Simulation summary

When perovskite SmScO3 is calculated with DFT (r2SCAN), the self-trapped hole (STH) level above E_v is 1.62 eV and the hole self-trapping energy is 0.37 eV.
We ran DFT (r2SCAN) on ilmenite-type ZnTiO3 (space group R-3) and found that its self-trapped hole (STH) level above E_v is 0.93 eV, its hole self-trapping energy is 0.26 eV and its O-site self-trapped hole (STH) level above the valence band edge is 0.93 eV.
We ran DFT (r2SCAN) on Ba(AsF6)(BF4) (space group Pnma) and found that its self-trapped hole (STH) level above E_v is 5.54 eV and its hole self-trapping energy is 1.948 eV.
We ran r2SCAN+rVV10 on SmBi3O4Cl4 (space group Pmm2) and found that its self-trapped hole (STH) level above E_v is 0.82 eV and its hole self-trapping energy is 0.245 eV.
When ZrSiO4 (space group I41/amd) is calculated with DFT (r2SCAN), the self-trapped hole (STH) level above E_v is 1.26 eV and the hole self-trapping energy is 0.32 eV.
We ran DFT (r2SCAN) on Ag2Ta4O11 (space group R-3c) and found that its self-trapped hole (STH) level above E_v is 1.73 eV, its hole self-trapping energy is 0.73 eV and its O-site self-trapped hole (STH) level above the valence band edge is 0.00 eV.
We ran DFT (r2SCAN) on Li3Zn2SbO6 (space group C2/m) and found that its self-trapped hole (STH) level above E_v is 1.74 eV and its hole self-trapping energy is 0.66 eV.
When NaTmTi2O6 (space group Pmn21) is calculated with DFT (r2SCAN), the self-trapped hole (STH) level above E_v is 1.58 eV and the hole self-trapping energy is 0.632 eV.
We ran DFT (r2SCAN) on Li2WO4(IV) and found that its self-trapped hole (STH) level above E_v is 2.36 eV and its hole self-trapping energy is 0.862 eV.
We ran DFT (r2SCAN) on lithiowodginite (LiTa3O8) and found that its self-trapped hole (STH) level above E_v is 2.18 eV, its hole self-trapping energy is 0.77 eV and its O-site self-trapped hole (STH) level above the valence band edge is 2.18 eV.
When La2Si3O9 (space group P63/m) is calculated with DFT (r2SCAN), the self-trapped hole (STH) level above E_v is 2.06 eV, the hole self-trapping energy is 0.76 eV and the O-site self-trapped hole (STH) level above the valence band edge is 2.06 eV.
We ran DFT (r2SCAN) on Sc3RhO6 (space group R-3) and found that its self-trapped hole (STH) level above E_v is 1.03 eV and its hole self-trapping energy is 0.42 eV.
When MgHfO3 (space group R3c) is calculated with DFT (r2SCAN), the self-trapped hole (STH) level above E_v is 2.14 eV and the hole self-trapping energy is 0.796 eV.
We ran DFT (r2SCAN) on Aurivillius-phase CaBi2Ta2O9 (space group Cmc21) and found that its self-trapped hole (STH) level above E_v is 1.34 eV and its hole self-trapping energy is 0.525 eV.
When SrAlTaO5 (space group C2/c) is calculated with DFT (r2SCAN), the self-trapped hole (STH) level above E_v is 2.43 eV and the hole self-trapping energy is 0.88 eV.
We ran r2SCAN+rVV10 on witherite (BaCO3) and found that its self-trapped hole (STH) level above E_v is 1.89 eV and its hole self-trapping energy is 0.79 eV.
When KPbIO6 (space group P312) is calculated with DFT (r2SCAN), the self-trapped hole (STH) level above E_v is 1.89 eV and the hole self-trapping energy is 0.614 eV.
When Mg3HgS4 (space group P-43m) is calculated with DFT (r2SCAN), the self-trapped hole (STH) level above E_v is 1.17 eV and the hole self-trapping energy is 0.224 eV.
We ran r2SCAN+rVV10 on Zn(IO3)(OH) (space group Cc) and found that its self-trapped hole (STH) level above E_v is 1.70 eV and its hole self-trapping energy is 0.619 eV.
We ran DFT (r2SCAN) on clinopyroxene MgGeO3 and found that its self-trapped hole (STH) level above E_v is 2.00 eV and its hole self-trapping energy is 0.697 eV.
When Nd3WO6(BO3) (space group P63) is calculated with DFT (r2SCAN), the self-trapped hole (STH) level above E_v is 2.05 eV and the hole self-trapping energy is 0.734 eV.
When In2TeS4 (space group I4/m) is calculated with r2SCAN+rVV10, the self-trapped hole (STH) level above E_v is 0.78 eV and the hole self-trapping energy is 0.24 eV.
When Na2GeS3 (space group P21/c) is calculated with DFT (r2SCAN), the self-trapped hole (STH) level above E_v is 0.92 eV and the hole self-trapping energy is 0.25 eV.
We ran DFT (r2SCAN) on Mg4Sb2O9 (space group P-3c1) and found that its self-trapped hole (STH) level above E_v is 1.94 eV and its hole self-trapping energy is 0.732 eV.